Calculated properties

- IGZO (space group P2/m, #10), platinum dopant on a gallium site, Ga and Zn ordered in rows, charge 0, spin 1/2, about Cs symmetry, nucleus: O with 1 Ga at 1.83 Å, 1 Zn at 2.01 Å and 1 Pt at 2.02 Å, 2.02 Å from the atom with the most spin, mean of 2 alike: HSE net p-electron spin within the atom's projector augmented-wave sphere 0.031 electrons
- alpha-quartz SiO2 (space group P3221), interstitial Cu, charge 0, spin 1/2, about C2 symmetry, nucleus: O with 2 Si at 1.60 to 1.64 Å, 3.56 Å from the atom with the most spin, mean of 2 alike: HSE (remark: this charge is never the stable one) net p-electron spin within the atom's projector augmented-wave sphere 0.006 electrons
- monoclinic hafnia (space group P2₁/c, #14), interstitial cobalt, charge +1, spin 1, about Ci symmetry, nucleus: O with 1 Co at 2.00 Å and 3 Hf at 2.09 to 2.17 Å, 2.0 Å from the atom with the most spin, mean of 2 alike: HSE net p-electron spin within the atom's projector augmented-wave sphere 0.023 electrons
- HfZrO4 (space group Pc), vacancy of Zr, polar orthorhombic phase, Hf and Zr in alternate (001) planes, charge -3, spin 1/2, about C1 symmetry, nucleus: O with 1 Hf at 2.12 Å, 1 Zr at 2.13 Å and 1 O at 2.20 Å, with the most spin: HSE (remark: this charge is never the stable one) net p-electron spin within the atom's projector augmented-wave sphere 0.666 electrons
- m-zirconium dioxide, antimony dopant on a zirconium site, charge 0, spin 1/2, about C1 symmetry, nucleus: O with 3 Zr at 2.15 to 2.27 Å and 1 Sb at 2.28 Å, 2.28 Å from the atom with the most spin: HSE (remark: this charge is never the stable one) net p-electron spin within the atom's projector augmented-wave sphere 0.044 electrons
- zinc(II) oxide, silicon dopant on a zinc site paired with a zinc vacancy defect, charge +2, spin 1, about Cs symmetry, nucleus: O with 4 Zn at 1.95 to 1.99 Å, 3.02 Å from the atom with the most spin, mean of 2 alike: HSE net p-electron spin within the atom's projector augmented-wave sphere 0.032 electrons
- Si2N2O (space group Cmc21), Cu on Si's site, charge +1, spin 2, about C1 symmetry, nucleus: N with 2 Si at 1.74 to 1.75 Å and 1 Cu at 1.88 Å, 1.88 Å from the atom with the most spin: HSE net p-electron spin within the atom's projector augmented-wave sphere 0.502 electrons
- rutile TiO2 (space group P42/mnm), Al on Ti's site, charge 0, spin 1/2, about C1 symmetry, nucleus: O with 1 Al at 1.95 Å and 2 Ti at 2.16 to 2.17 Å, with the most spin: HSE net p-electron spin within the atom's projector augmented-wave sphere 0.705 electrons